r2SCAN+rVV10 run on adsorbate-free Pt(111), reaction WF6 → WF5* + F* (dissociative adsorption), periodic surface cell, 1.07 nm² (remark: its electronic state is in doubt) finished: transition-state interatomic distance of the W–F bond broken in the reaction = 2.93 Å, lower bound on the imaginary frequency of the transition state = 57 cm^-1